First-principles data

compound	space group	system	method	theoretical band gap E_g [eV]	experimental value
tetragonal WGeSi	I4mm	(001)-plane biaxial strain: +2%	DFT-LDA	0.00	-
hexagonal YGaTl	P6̄2m	constrained to the YGaSn lattice	GGA-PBEsol	0.00	-
rhombohedral Sn₃Si₄Ge₇	R3m	ordered R3m structure with 14% unlike-atom pairs	r2SCAN+rVV10	0.00	-
tetragonal LaNi₂B₂C	I4/mmm	constrained to the LuNi₂B₂C lattice	rSCAN	0.00	-
trigonal InAl₂P₃	P3m1	-	GW (G0W0@LDA)	1.87	-
ZrSiTe	P4/nmm	+0.5% biaxial strain in the (100) plane	HSE	0.00	-
cubic SrTiO₃	Pm3̄m	-1.5% uniaxial deformation along [001]	B3LYP	3.57	unstrained SrTiO3 (perovskite, Pm-3m): band gap = 3.3 eV
orthorhombic Ti₂N₂S	Cmc2₁	pressure: 2 GPa	DFT-LDA	1.32	-
rhombohedral La₂YAlO₆	R3̄	-	GGA-PBEsol	4.24	-
cubic PbCNi₃	Pm3̄m	-	DFT-LDA	0.00	-
tetragonal K₂MgH₄	I4/mmm	(001)-plane biaxial strain: +2.4%	LDA (VWN)	3.10	-
Zr2VTiSe8	-	sheet	GGA-PBE	0.00	-
monoclinic ordered Hf₀.₅Ti₀.₅TaSi₄	Pm	(001)-plane biaxial strain: -2.4%	GGA-PBE	0.00	-
HfSnSi2O8	Pmmm	on the lattice of SnGeSi2O8	PBE+U	2.66	-
Zr2Sn2S7Se	P3m1	-	GGA-PBE	0.33	-
orthorhombic Ag₃Zn₃CdSn	Pmm2	(100)-plane biaxial strain: +1.6%	GGA-PBE	0.00	-
spinel Y₂CdS₄	-	-	r2SCAN+D3(BJ)	1.58	-
zincblende BP	F4̄3m	-	GW (G0W0@PBE)	1.95	band gap = 2.0 eV (zinc blende)
trigonal AlBN₂	P3m1	-	GW (G0W0@PBE)	5.56	-
trigonal HfSSe	P3m1	-	HSE	1.24	-
ScInGa2O6	P-3m1	-	GW (G0W0@PBE)	3.64	-
monoclinic ordered Cd₀.₅Zn₀.₅O	Cm	ordered P1 structure with 54% unlike-atom pairs	HSE06+D3(BJ)	1.55	-
triclinic BiSbSeTe₂	P1	applied [100]–[001] shear of +6.75%	r2SCAN+D3(BJ)	0.31	-
hexagonal ordered Hf₀.₅Zr₀.₅Ni₃	P6̄m2	-1.5% biaxial (101̄0) strain at constant perpendicular cell length	vdW-DF-C09	0.00	-